Computed values

Calculations on Ga<sub>2</sub>SSe<sub>2</sub> (R3m, No. 160) with optB88-vdW (remark: doubtful: it includes the strain energy of another functional's geometry) yield an energy of formation of -0.50 eV per atom.

With r2SCAN, we obtain for CoAg (P4/nmm) (remark: doubtful: it relaxed to a cell whose proportions differ from the given one's by over 8%) a Poisson's ratio (Hill average) of 0.355, a longitudinal speed of sound in a polycrystal of 4.359 km/s, a transverse speed of sound in a polycrystal of 2.069 km/s and an elastic Debye temperature of 285.7 K.